Computed values

| Compound | Symmetry | System | Functional | Remark | Result |
|---|---|---|---|---|---|
| breaking of the Si-N bond by OH⁻(aq) in SiN_x modeled as the cluster Si(NH2)2(OH)-NHSiH3 | - | explicit solvation by 4 further H2O, 1 mol dm⁻³ etchant, by an associative mechanism | ωB97M-V/SMD//B3LYP-D4 | this method missed its lab check | Gibbs energy change ΔG for forming the prereaction complex from the separated reactants at 25 °C -4.9 kJ/mol; first transition-state free energy referenced to the reactants at infinite separation (silicon–oxygen bond formation, 25 °C) 50.7 kJ/mol; Gibbs free energy of the first intermediate (adduct) relative to the separated reactants at 25 °C 20.0 kJ/mol; Gibbs energy ΔG of transition state 2 (transfer of hydrogen) relative to the infinitely separated reactants at 25 °C 36.8 kJ/mol; relative Gibbs energy of the adduct INT2 (25 °C, separated reactants as zero) 2.2 kJ/mol; ΔG(INT3, adduct) vs. separated reactants at 25 °C 47.1 kJ/mol |
| gaseous isoprene | - | name: 2-methyl-1,3-butadiene | G0W0@ωB97X-D3(BJ)//ωB97X-D3(BJ) | - | ionization energy of occupied level 1, counted from the highest, degenerate levels grouped 9.0 eV; ionization energy of occupied level 2, counted from the highest, degenerate levels grouped 11.2 eV; ionization energy of occupied level 3, counted from the highest, degenerate levels grouped 12.2 eV; ionization energy of occupied level 4, counted from the highest, degenerate levels grouped 13.3 eV; ionization energy of occupied level 5, counted from the highest, degenerate levels grouped 13.7 eV; ionization energy of occupied level 6, counted from the highest, degenerate levels grouped 14.1 eV |
| amorphous 1:1:2 indium-gallium-zinc oxide | - | Zn atom (with a share of the trapped electrons; neighbours O at 1.96, 2.03 and 2.06 Å; nearest metal Zn at 2.50 Å; 1.63 Å from the defect) at an O vacancy (charge 0; the missing O was bonded to 1 In and 2 Zn; nearest metals Zn at 1.6 Å, Zn at 1.6 Å, In at 2.1 Å, Zn at 2.8 Å and In at 3.0 Å) | r²SCAN | not checked against measurements; a learned potential made the glass; with the core hole its sign may differ | Zn 1s XPS binding energy shift (initial-state approximation) referenced to the mean of all Zn sites in the defect-free film 0.63 eV; initial-state zinc 1s core-electron binding energy minus that of the same atom without the defect 0.93 eV |
| Al2O3 on (0001) GaN | - | N atom (bonded to 4 Ga at 1.90 to 1.95 Å; 3.2 Å from the defect's centre; 1.7 Å into the GaN from the interface at the Ga face (0001) of GaN) at an N vacancy with added O (charge +1; 1.5 Å into the GaN from the interface at the Ga face (0001) of GaN) in a stack | PBEsol ΔSCF on HSE06 geometries | atoms' shifts narrowly missed their lab check; one small model of the interface; the glass has partly ordered | N 1s core-level shift relative to the mean binding energy inside defect-free GaN 0.40 eV; N 1s binding energy shift due to initial-state effects, relative to the line averaged over the GaN interior before the defect is introduced 0.26 eV; contribution of final-state effects to the nitrogen 1s XPS peak shift from the mean position inside the GaN without the defect 0.14 eV |
| amorphous SiO2 with 4.1 OH per nm² | - | Ru atom (bonded to 2 O of the surface) of the adsorbed product of the step O-H* + O-Ru(C5H5)* → (O)2Ru* + CpH (earlier: RuCp2 binds at O-H and loses Cp as CpH), coverage 0.69 per nm² | HSE06 ΔSCF on r²SCAN+rVV10 geometries | not checked against measurements; one small patch, and a learned potential made the glass; the surface is metastable, as it has a lower form; the product may have lower forms; less sure, as electrons probably drifted into a level that the hole pulls down; about the mean of a spin-split line; functionals disagree widely; less sure for a transition metal in a compound | core-level Ru 3d5/2 binding-energy shift (relative to Ru bonded to 10 C in gaseous RuCp2) 3.92 eV |
| amorphous 2:3:1 indium-gallium-zinc oxide | - | O atom (bonded to 1 In, 2 Ga and 1 Zn at 1.95 to 2.21 Å), pristine, quenched model 8 | LAK on r²SCAN geometries | such values missed their lab check; a learned potential made the glass | C_Q (e²qQ/h) of ¹⁷O -2.74 MHz |
| baddeleyite-type HfO2 | - | complex of substitutional Ta on the Hf site and substitutional Mg on the Hf site, most favourable atomic arrangement for each defect charge | DD-r²SCAN | not checked against measurements | ΔV_rel (q = -1, E_F = E_V) -2.8 Å^3; defect relaxation volume in charge state -1 at E_F = E_CBM -4.1 Å^3; biaxial strain coefficient of the formation energy ((001) plane, tensile strain positive) in charge state -1, Fermi energy at the valence-band maximum 61 meV/%; first derivative of the defect formation energy with respect to tensile strain, [100] uniaxial stress, q = -1, Fermi level pinned at the top of the valence band -24 meV/% |
| OsAl | Pm-3m | Ti migration by the vacancy mechanism, on Al's site, paired with a vacancy of Al | RPBE on r²SCAN geometries | not checked against measurements; in the lowest pair an atom of Os has filled the Al vacancy and left its own site empty | binding energy of the solute–vacancy pair (positive values mean binding) -0.03 eV |
| the reaction Cu(iPr-amd)* → Cu* + iPr-amd* on Al-terminated θ-CuAl2(001) precovered with 5.5 C2H5 per nm² | - | 1.83 nm² cell, iPr-amd: N,N'-diisopropylacetamidinate | RPBE//rev-vdW-DF2 | the surface itself rearranges; the layer rearranges into a higher form than its reference, and a lower one may exist; an adsorbed state may be short-lived; the reactant is unbound in this method, so this means little | intrinsic activation energy of the surface step, from the adsorbed reactant 1.06 eV |
| one Cl atom replacing one O atom in a-InGaZnO4 at a reduced density of 4.75 g/cm³ | - | at the oxygen position bound to zinc at 1.95, 2.00 and 2.05 Å and to indium at 2.06 Å before defect formation | r²SCAN | a learned potential made the glass; not checked against measurements; one site in one model; one of its charges may have a lower form; includes a lasting rearrangement of the glass; in a larger cell the conduction band may take its electrons | E_c − ε(-1/+1) -0.41 eV |
| hydroxylated m-ZrO2(-111) slab with 4.5 bridge-bonded OH per nm² of surface | - | surface Zr atom (bonded to 6 O, and to N of the adsorbate; 1.5 Å below the adsorbate-free surface's top heavy atom) beside intact adsorbed SiH2(NEt2)2, surface concentration Γ = 0.75 nm⁻² | r²SCAN+rVV10 | a bond of the surface opens | shortest Zr–O bond length 2.01 angstrom; d_max(Zr–O) 2.44 angstrom; surface–adsorbate Zr–N bond length 2.58 angstrom |
| hydroxylated hexagonal La2O3(0001), with 10.0 OH per nm² | - | reaction O-H* + O-La(iPrCp)2* → (O)2La(iPrCp)* + iPrCpH (later ligand exchange; following O-H* + La(iPrCp)3 → O-La(iPrCp)2* + iPrCpH; the grafted La is bonded to one O and two OH of the surface), 1.20 nm² cell | HSE06-D3(BJ)//r²SCAN+rVV10 | not checked against measurements | reaction energy ΔE_r to the isolated products 2.08 eV; reaction energy to the separated products at the best site found 2.02 eV; ΔE(ads. products), pre-desorption reaction energy 0.90 eV; E_des (product) 1.18 eV |